First-principles data

r2SCAN+D3(BJ)-ATM gives BaLa3Pd (space group I4mm) an electronic density of states near the Fermi level (within about 0.2 eV) of 1.625 states/eV per atom.
r²SCAN gives Cd$_3$La$_2$Ca (space group P4/mmm) (same cell size and shape as CaLa$_2$Zn$_3$) an electronic density of states near the Fermi level (within about 0.2 eV) of 0.869 states/eV per atom.
LDA gives AlCu$_2$Ti$_3$ (space group P4/mmm) an electronic density of states near the Fermi level (within about 0.2 eV) of 0.974 states/eV per atom.
PBEsol predicts that Ru$_5$CoTa$_2$ (space group I4/mmm) has an electronic density of states near the Fermi level (within about 0.2 eV) of 1.093 states/eV per atom.